First-principles data

Within r2SCAN+rVV10, amorphous In78Zn13Sn9 oxide (remark: a learned potential made the glass) is found to have a specific heat capacity in the harmonic approximation at 500 K of 0.427 J/g·K and a specific heat capacity in the harmonic approximation at 600 K of 0.438 J/g·K.
As17Te13Se58S12 glass (at.%) was studied in r2SCAN+rVV10 (remark: a learned potential made the glass), where its specific heat capacity in the harmonic approximation at 500 K equals 0.310 J/g·K and its specific heat capacity in the harmonic approximation at 600 K equals 0.312 J/g·K.
Se70As30 glass was studied in r2SCAN+rVV10 (remark: a learned potential made the glass), where its specific heat capacity in the harmonic approximation at 100 K equals 0.227 J/g·K, its specific heat capacity in the harmonic approximation at 150 K equals 0.268 J/g·K, its specific heat capacity in the harmonic approximation at 200 K equals 0.289 J/g·K, its specific heat capacity in the harmonic approximation at 250 K equals 0.299 J/g·K, its specific heat capacity in the harmonic approximation at 300 K equals 0.305 J/g·K and its specific heat capacity in the harmonic approximation at 400 K equals 0.312 J/g·K.
Within r2SCAN+rVV10, Al2O3–SiO2–MgO glass (39.9 mol% Al2O3, 50.3 mol% SiO2, 9.8 mol% MgO) (remark: a learned potential made the glass) is found to have a specific heat capacity in the harmonic approximation at 500 K of 1.00 J/g·K and a specific heat capacity in the harmonic approximation at 600 K of 1.06 J/g·K.
amorphous Sb46Te54 was studied in r2SCAN+rVV10 (remark: a learned potential made the glass), where its specific heat capacity in the harmonic approximation at 500 K equals 0.198 J/g·K and its specific heat capacity in the harmonic approximation at 600 K equals 0.199 J/g·K.
amorphous Si69P21Sr10 oxide was studied in r2SCAN+rVV10 (remark: a learned potential made the glass; the cells have voids), where its specific heat capacity in the harmonic approximation at 500 K equals 0.885 J/g·K and its specific heat capacity in the harmonic approximation at 600 K equals 0.942 J/g·K.
Within r2SCAN+rVV10, amorphous Al68Hf20Nb12 oxide (remark: a learned potential made the glass) is found to have a specific heat capacity in the harmonic approximation at 100 K of 0.163 J/g·K, a specific heat capacity in the harmonic approximation at 150 K of 0.271 J/g·K, a specific heat capacity in the harmonic approximation at 200 K of 0.365 J/g·K, a specific heat capacity in the harmonic approximation at 250 K of 0.440 J/g·K, a specific heat capacity in the harmonic approximation at 300 K of 0.498 J/g·K and a specific heat capacity in the harmonic approximation at 400 K of 0.576 J/g·K.
Within r2SCAN+rVV10, Ta2O5–Al2O3–TiO2 glass (30.2 mol% Ta2O5, 28.6 mol% Al2O3, 41.3 mol% TiO2) (remark: a learned potential made the glass) is found to have a specific heat capacity in the harmonic approximation at 100 K of 0.161 J/g·K, a specific heat capacity in the harmonic approximation at 150 K of 0.252 J/g·K, a specific heat capacity in the harmonic approximation at 200 K of 0.326 J/g·K, a specific heat capacity in the harmonic approximation at 250 K of 0.385 J/g·K, a specific heat capacity in the harmonic approximation at 300 K of 0.430 J/g·K and a specific heat capacity in the harmonic approximation at 400 K of 0.490 J/g·K.
SiO2–Al2O3 glass (83.7 mol% SiO2, 16.3 mol% Al2O3) was studied in r2SCAN+rVV10 (remark: a learned potential made the glass), where its specific heat capacity in the harmonic approximation at 500 K equals 0.981 J/g·K and its specific heat capacity in the harmonic approximation at 600 K equals 1.04 J/g·K.
Within r2SCAN+rVV10, Al2O3–La2O3–MgO glass (31.5 mol% Al2O3, 29.8 mol% La2O3, 38.7 mol% MgO) (remark: a learned potential made the glass) is found to have a specific heat capacity in the harmonic approximation at 100 K of 0.199 J/g·K, a specific heat capacity in the harmonic approximation at 150 K of 0.303 J/g·K, a specific heat capacity in the harmonic approximation at 200 K of 0.383 J/g·K, a specific heat capacity in the harmonic approximation at 250 K of 0.444 J/g·K, a specific heat capacity in the harmonic approximation at 300 K of 0.489 J/g·K and a specific heat capacity in the harmonic approximation at 400 K of 0.548 J/g·K.
Within r2SCAN+rVV10, SnO2–ZrO2 glass (73 mol% SnO2, 27 mol% ZrO2) (remark: a learned potential made the glass) is found to have a specific heat capacity in the harmonic approximation at 500 K of 0.466 J/g·K and a specific heat capacity in the harmonic approximation at 600 K of 0.481 J/g·K.
Within r2SCAN+rVV10, Bi2O3–PbO glass (37.9 mol% Bi2O3, 62.1 mol% PbO) (remark: a learned potential made the glass; the cells have voids) is found to have a specific heat capacity in the harmonic approximation at 500 K of 0.234 J/g·K and a specific heat capacity in the harmonic approximation at 600 K of 0.238 J/g·K.
Within r2SCAN+rVV10, Ge15Si21Te56Se8 glass (at.%) (remark: a learned potential made the glass) is found to have a specific heat capacity in the harmonic approximation at 100 K of 0.182 J/g·K, a specific heat capacity in the harmonic approximation at 150 K of 0.213 J/g·K, a specific heat capacity in the harmonic approximation at 200 K of 0.230 J/g·K, a specific heat capacity in the harmonic approximation at 250 K of 0.241 J/g·K, a specific heat capacity in the harmonic approximation at 300 K of 0.247 J/g·K and a specific heat capacity in the harmonic approximation at 400 K of 0.254 J/g·K.
amorphous Co56P19Ge14Zr11 was studied in DFT-r2SCAN (remark: a learned potential made the glass), where its specific heat capacity in the harmonic approximation at 100 K equals 0.219 J/g·K, its specific heat capacity in the harmonic approximation at 150 K equals 0.297 J/g·K, its specific heat capacity in the harmonic approximation at 200 K equals 0.340 J/g·K, its specific heat capacity in the harmonic approximation at 250 K equals 0.365 J/g·K, its specific heat capacity in the harmonic approximation at 300 K equals 0.381 J/g·K and its specific heat capacity in the harmonic approximation at 400 K equals 0.398 J/g·K.
SiYAlMgOxNy glass (Si:Y:Al:Mg = 73:11:10:6, O:N = 80:20) was studied in r2SCAN+rVV10 (remark: a learned potential made the glass), where its specific heat capacity in the harmonic approximation at 500 K equals 0.880 J/g·K and its specific heat capacity in the harmonic approximation at 600 K equals 0.935 J/g·K.
non-crystalline Fe65B22P13 (at.%) was studied in DFT-r2SCAN (remark: a learned potential made the glass), where its specific heat capacity in the harmonic approximation at 500 K equals 0.544 J/g·K and its specific heat capacity in the harmonic approximation at 600 K equals 0.555 J/g·K.